DFT results

Crystal	Space group	Case	Functional	Remark	Surface formation energy [J m⁻²]
Mo1 Nb1(100)	Cmmm, No. 65	8.1 Å thick layer	PBEsol	doubtful: it includes the strain energy of another functional's geometry	3.26